Simulation summary

r2SCAN predicts that a stack of pseudomorphic Al0.25Ga0.75N on GaN(0001) (interface 1, the Ga face, (0001), of GaN against Al0.25Ga0.75N) (remark: the alloy is an ordered stand-in; not checked against measurements) has a conduction band offset (CBM of Al0.25Ga0.75N less that of GaN) of 0.32 eV.

optB86b-vdW predicts that a single PtS2 sheet placed on a single polar sheet of CuInP2S6 (√3×√3/1×1 supercell, twist angle 30°, polar layer strained to match, its polarization pointing toward PtS2, which is on its Cu side) (remark: not checked against measurements) has an energy of the PtS2 conduction band minimum minus that of the polar layer of -0.617 eV and a PtS2 CB edge vs. vacuum below the polar layer of -5.227 eV.

HISS predicts that pseudomorphically strained AlAs layer on GaAs(001) (at interface 1) (remark: not checked against measurements) has a conduction band offset (CBM of AlAs less that of GaAs) of 0.10 eV.

HSE06 predicts that pseudomorphically strained Al0.5Ga0.5N layer on GaN(0001) (interface 1, Ga-face GaN(0001)/Al0.5Ga0.5N) (remark: the alloy is an ordered stand-in; not checked against measurements) has a conduction band offset (CBM of Al0.5Ga0.5N less that of GaN) of 0.58 eV.

TASK predicts that a stack of pseudomorphic In0.5Al0.5As on In0.5Ga0.5As(001) (interface 2) (remark: the alloy is an ordered stand-in; not checked against measurements) has a conduction band offset (CBM of In0.5Al0.5As less that of In0.5Ga0.5As) of 0.80 eV.

rev-vdW-DF2 with spin-orbit coupling predicts that a single WS2 sheet placed on a single polar sheet of CuGaP2Se6 (2×2/1×1 stacking, polar layer strained to match, polarization pointing toward WS2 on its Cu side) (remark: not checked against measurements) has an energy of the WS2 conduction band minimum minus that of the polar layer of 0.565 eV and a WS2 CB edge vs. vacuum below the polar layer of -4.369 eV.

TASK gives pseudomorphically strained In0.5Ga0.5As layer on InP(001) (at interface 1) (remark: the alloy is an ordered stand-in; not checked against measurements) a conduction band offset (CBM of InP less that of In0.5Ga0.5As) of 0.49 eV.